Simulation summary

Ta3N5 (tantalum(V) nitride) (space group No. 63) by r²SCAN → mean phonon frequency (Ta) 165 cm-1, mean phonon frequency (N) 543 cm-1
NaBa3PaO6 (space group R-3c) by r²SCAN → mean phonon frequency (Na) 174 cm-1, mean phonon frequency (Ba) 102 cm-1, mean phonon frequency (Pa) 151 cm-1, mean phonon frequency (O) 304 cm-1
Ag3AuO2 (space group No. 166) by r²SCAN → mean phonon frequency (Ag) 93 cm-1, mean phonon frequency (Au) 85 cm-1, mean phonon frequency (O) 472 cm-1
C6H8KN5O2 (space group No. 15) by r2SCAN+rVV10 → mean phonon frequency (K) 129 cm-1, mean phonon frequency (C) 873 cm-1, mean phonon frequency (O) 351 cm-1, mean phonon frequency (N) 700 cm-1, mean phonon frequency (H) 1677 cm-1